First-principles data

At the HISS level, a nearest-neighbor Zr_Si–Ge_Si pair in alpha-quartz silicon(IV) oxide (overall spin moment 0 μB when the defect charge is 0, 1 μB when it is -1) (remark: the same atoms are lower as another defect; the pair isn't bound at some charges; one vibration describes it poorly; such values missed their lab check) shows a Huang–Rhys factor S for relaxation in charge state 0 from the geometry of charge state -1 of 160, a ħΩ (charge 0, 0/-1 configuration coordinate) of 20 meV, a ħΩ (charge -1, 0/-1 configuration coordinate) of 23 meV and a 0 K emission peak width (FWHM) for capture of a VBM hole by the -1 charge state of 0.66 eV.

At the ωB97M-V/SMD//B3LYP-D4 level, the fifth transition state in the aqueous cleavage of the Si-N bond of Si(NH2)2F-N(SiH3)2 (a cluster model of silicon nitride) by HO2⁻ (keeping its O-O bond) (3 further explicit waters, etchant at 1 mol/L, associative path; at this point: Si-N breaks and H transfer) shows a Wiberg bond index of the Si–N bond to the leaving group of 0.20, a partial charge on the central Si from IAO population analysis of 1.79 e and a leaving N atom charge (IAO) of -1.19 e.

According to collision-limit rate theory on ωB97M-V//ωB97X-D3(BJ), HfH3(CH3O) + H2 → HfH4 + CH3OH (gas-phase protonolysis) (remark: this method missed its lab check on rates; no saddle was found, and the real rate may be far lower) has a log10 of an upper bound on the fraction of collisions that lead to reaction at 100 °C in the high-pressure limit of -29.5, a log10 of an upper bound on the fraction of collisions that lead to reaction at 200 °C in the high-pressure limit of -23.2, a log10 of an upper bound on the fraction of collisions that lead to reaction at 300 °C in the high-pressure limit of -19.1 and a log10 of an upper bound on the fraction of collisions that lead to reaction at 400 °C in the high-pressure limit of -16.2.

According to DFT (r2SCAN), orthorhombic disilicon dinitride oxide (Cmc21) (sinoite structure (lattice parameters c < b < a), tension along [010] under uniaxial stress) has a transverse strain along [100] at 1% tensile strain of -0.2 %, a transverse strain along [100] at 2.5% tensile strain of -0.6 %, a transverse strain along [100] at 5% tensile strain of -1.3 %, a transverse strain along [100] at 7.5% tensile strain of -2.1 %, a transverse strain along [100] at 10% tensile strain of -2.9 % and a transverse strain along [100] at 12.5% tensile strain of -3.5 %.

At the DD-r2SCAN level, a nearest-neighbor Y_Hf–S_O pair in monoclinic hafnium(IV) oxide (P21/c) (most stable configuration of each charge state) (remark: not checked against measurements) shows a minimum eigenvalue of the elastic dipole tensor P(q = +1), electron chemical potential at the VBM (positive for a defect that expands the host) of 15.6 eV, an intermediate principal component of the defect elastic dipole in charge state +1, Fermi energy at the valence-band maximum, positive for a defect that expands the host of 22.0 eV and a largest eigenvalue of the defect force-dipole tensor at charge +1, with the Fermi level at the valence band edge (positive when the defect expands the lattice) of 29.2 eV.

At the HSE06-D3(BJ)//r2SCAN+rVV10 with a ωB97M-V cluster correction level, the reaction SiH3(g) + H* → SiH4(g) (abstraction by a radical) at a surface Si atom that is rebonded to a step on H-covered Si(001)-2×1 with rebonded SB steps (4.73 nm² cell) (remark: not checked against measurements; the surface has already gained unpaired spins) shows an adsorption energy of the reactant before it reacts (negative values mean binding) of -0.68 eV.

According to r2SCAN on r2SCAN+rVV10 geometries, P-3m1 HfS2 doped with 1.7×10^21 cm^-3 Nb on Hf sites (11.1% substitution) (bulk layered compound, periodic impurities in the neutral charge state, lattice vectors from r2SCAN+rVV10 before doping, SOC off) (remark: not checked against measurements; its carriers are neither clearly free nor bound) has a calculated mean energy of the lowest majority-channel Nb d in-gap level relative to the valence band top of 1.01 eV, a calculated bottom of the lowest majority-spin Nb d level in the gap (above the valence band edge) of 0.79 eV, a calculated top of the lowest majority-spin Nb d level in the gap above the valence band edge of 1.27 eV, a percentage occupation of the lowest majority-spin Nb d-derived level in the band gap of 49 % and a share on Nb of the lowest majority-spin Nb d level in the gap of 59 %.

According to DFT (PBEsol), antisite mixing between the sublattices of tetragonal titanium trialuminide (I4/mmm) (D0₂₂, order parameter η = 0.89, η = 1 for full order and 0 for a random solution, moments initially aligned) (remark: relaxed without spin) has an approximate relative contribution of titanium to the PDOS at E_F of 88 % and an approximate relative contribution of aluminum to the PDOS at E_F of 12 %.